Calculated properties

TM predicts that TiVB2 (space group Amm2) has a density of states N(E) averaged over approximately E_F ± 0.2 eV of 0.462 states/eV per atom and a Fermi-surface average of v_F of 3.734 10⁵ m/s.
vdW-DF gives NbTi2SSe5 (space group P3m1, No. 156) a density of states N(E) averaged over approximately E_F ± 0.2 eV of 0.421 states/eV per atom.
MS-B86bl gives the Cr-Rh compound CrRh4 (space group I4/m, No. 87) (biaxially strained by -2% in the (001) plane) a density of states N(E) averaged over approximately E_F ± 0.2 eV of 0.902 states/eV per atom, a spin polarisation near the Fermi level of 28.03 % and a largest atomic spin magnetic moment of 2.466 μB.
r²SCAN predicts that the La-Pt-Cu-In compound La3Pt2CuIn3 (space group P-62m, No. 189) has a density of states N(E) averaged over approximately E_F ± 0.2 eV of 0.566 states/eV per atom.
SCAN gives magnesium platinum palladium antimonide (MgPt4PdSb) (space group P4/mmm, No. 123) (biaxially strained by +1.5% in the (001) plane) a density of states N(E) averaged over approximately E_F ± 0.2 eV of 0.391 states/eV per atom.
MVS gives the Fe-Pt-Ni compound Fe3Pt2Ni5 (space group P3m1, No. 156) a density of states N(E) averaged over approximately E_F ± 0.2 eV of 1.176 states/eV per atom, a spin polarisation near the Fermi level of -75.81 % and a largest atomic spin magnetic moment of 2.922 μB.
GGA-PBEsol predicts that BaAg2GeSi (space group I4mm, No. 107) has a density of states N(E) averaged over approximately E_F ± 0.2 eV of 0.363 states/eV per atom.
GGA-PBEsol gives the Mn-Co-Pb compound Mn2CoPb (space group F-43m, No. 216) (constrained to the Mn2CoGe lattice) a density of states N(E) averaged over approximately E_F ± 0.2 eV of 0.948 states/eV per atom, a Fermi-surface average of v_F of 1.246 10⁵ m/s, a spin polarisation near the Fermi level of 91.35 %, a G_Hill of 69.16 GPa, a VRH Young's modulus of 196.2 GPa and a C11 of 419.7 GPa.
SCAN gives AgSn (space group Cmmm) (remark: doubtful) a density of states N(E) averaged over approximately E_F ± 0.2 eV of 0.404 states/eV per atom.
DFT-LDA gives ordered Zr0.5Ti0.5Te2 (space group P2/m, No. 10) ([001] axis strained by +2%, remaining dimensions unchanged) a density of states N(E) averaged over approximately E_F ± 0.2 eV of 0.391 states/eV per atom, an E_strain of 3.112 meV per atom and a tension-positive uniaxial stress of 1.805 GPa.
LDA+SOC predicts that the Ag-Au-Sn compound Ag2AuSn (space group P3m1, No. 156) has a density of states N(E) averaged over approximately E_F ± 0.2 eV of 0.319 states/eV per atom.
HSE predicts that ordered NbSSe0.5Te0.5 (space group Pm, No. 6) has a density of states N(E) averaged over approximately E_F ± 0.2 eV of 0.455 states/eV per atom.